DFT results

## unpassivated (110) face of rutile-structured SnO2, ordered monolayer of the thiol C11H24OS (R-SH → RS* + H*, R = 11-hydroxyundecyl, H* on a surface anion), 3.11 molecules/nm², 2 per cell
rev-vdW-DF2 results
remark: not checked against measurements; sensitive to the slab's thickness
reaction energy per molecule (from the uncoated surface and the gas, negative if favourable): -2.77 eV
reaction energy per area (from the uncoated surface and the gas, negative if favourable): -8.6 eV/nm²

## amorphous In-Ga-Zn oxide (In:Ga:Zn = 1:1:2), O atom (bonded to 1 In and 3 Zn at 1.97 to 2.25 Å), defect-free, quenched sample 8
HSE06 on r2SCAN geometries results
remark: such values missed their lab check; a learned potential made the glass
quadrupole coupling C_Q of ¹⁷O: 3.32 MHz

## initially clean TiN(100) surface with O added to a coverage of 22.4 × 10¹⁴ cm⁻², recoil ejection of Ti from the surface, primary knock-on atom Ti, 2.15 Å deeper than the outermost atom, 5 Ti–O bonds to the slab, directed along the normal toward vacuum, 0.71 nm² cell, 0 K
PBEsol on r2SCAN geometries results
remark: not checked against measurements; the free atom's calculated spin isn't the real one's
frozen-atom removal energy (to take neutral Ti far away with every atom frozen): 15.18 eV

## TaB2 (space group P6/mmm), interstitial O (O_i) diffusion, highest-energy TS for 3D migration, O coordination: 2 B + 3 Ta
r2SCAN results
remark: the real crystal is probably full of vacancies, unlike this ideal one
shortest O-B distance: 1.84 Å
shortest O-Ta distance: 2.02 Å
distance of O from the nearest ideal B site: 1.65 Å
length of O's hop: 1.03 Å

## (OH + H)/Ge(100)-(2×1) with one pair on every dimer and all pairs oriented alike along the row, band of the Ge-O stretch of O bonded to Ge and Si (mixed with the Si-O stretch of O bonded to Ge and Si; one mode per cell) at the reacting site after the step O-H* + SiMe3(NMe2) → O-SiMe3* + HNMe2, cell area 1.3 nm²
r2SCAN+rVV10 results
remark: not checked against measurements; the product may have lower forms
infrared intensity (per cell, field normal to the surface): 2.5 km/mol

## substitutional Y_Hf defect at the (010) 180° domain wall of Pca2_1 HfO2, with the tetragonal pattern reversed and the polar layers in register, which is locally Pbca, at -2% biaxial strain across the polar axis, charge -1, defect at (0, 0, 0) of the non-polar parent's cell, one defect per 52 Å² of wall
LDA on r2SCAN+rVV10 geometries results
remark: not checked against measurements; uncorrected for its images' field, which can attract the wall
binding energy to the wall (positive if they attract): 0.033 eV
size of its energy difference between the two domains: 0.000 eV

## clean Mo(110), O atom (bonded to H and C, and to 2 Mo of the surface) of intact adsorbed tBuOH, adsorption density 0.89 nm⁻²
r2SCAN on r2SCAN+rVV10 geometries results
Bader charge of O (ground state): -1.25 e
Bader charge of O (with the core hole, counting its charge): -0.93 e
adsorbate's gain of Bader electrons with the core hole (which overstates the charge transfer): 0.55

## one F atom on unsupported pristine monolayer MoS2 in the 1H phase, TS geometry for crossing the membrane
r2SCAN+rVV10 results
remark: bonds of the sheet break open
net spin moment: 1 μB

## amorphous In-Ga oxide (In:Ga = 2:1), In atom (bonded to 6 O; 3.81 Å from the defect) at interstitial H (charge -1; as H on metal; nearest metals In at 1.8 Å, In at 2.0 Å, Ga at 2.4 Å, Ga at 3.3 Å and Ga at 3.6 Å)
LAK on r2SCAN geometries results
remark: such values missed their lab check, which had only other elements; a learned potential made the glass; usually not the lowest form at this charge
quadrupole coupling C_Q of ¹¹⁵In: 186 MHz

## sphalerite (ZnS), P atom occupying a S lattice site, spin-polarized, total moment 0 μB at charge state +3 and 1 μB at charge state +2
HSE06 results
remark: it has rearranged away from the named sites; one charge is never the lowest (negative U); one vibration describes it poorly; such values missed their lab check
effective phonon energy (charge +3, along the +3/+2 configuration coordinate): 32 meV
Huang Rhys factor (charge +2, from the geometry of charge +3): 100
effective phonon energy (charge +2, along the +3/+2 configuration coordinate): 22 meV
emission width at 0 K (electron capture at charge +3): 0.33 eV

## β-Si3N4(0001) with 6.0 NH2 and 6.0 NH per nm², band of the bend of NH bonded to two Si (the highest in wavenumber of 3 such; one mode per cell) at the reacting site after the step N-H* + HfBr4 → N-HfBr3* + HBr, 1.5 nm² cell
rev-vdW-DF2 results
remark: such values missed their lab check in r2SCAN+rVV10; the product may have lower forms
harmonic wavenumber: 1250 cm-1

## WZ Al0.67Sc0.33N(0001) between (0001)-oriented ruthenium plates with no voltage across them, single-domain film 10 cation planes thick, atomically sharp interfaces, less abundant cation ordered in zigzag chains, hexagonal close-packed ruthenium strained to match the film
r2SCAN+rVV10 results
remark: not checked against measurements
out-of-plane zero-field polarization of the structure in the film's middle (counted from the layered hexagonal structure): 108.0 μC/cm²
electric displacement field in the film's middle: 108.8 μC/cm²
out-of-plane strain in the film's middle (relative to the bulk at the same in-plane lattice): 0.2 %
mean out-of-plane polar cation-anion offset in the bulk: 0.50 Å